crystal	case	functional	remark	a_iso (95Mo, atom with the most spin, q = 0) [MHz]
Mo on Si's site near the interface of amorphous SiO2 on monolayer MoS2	6.9 Å into the amorphous SiO2 from interface 2, at a site bonded to 4 O	HSE06+D3(BJ)	one site in one model; this method missed its lab check	25.6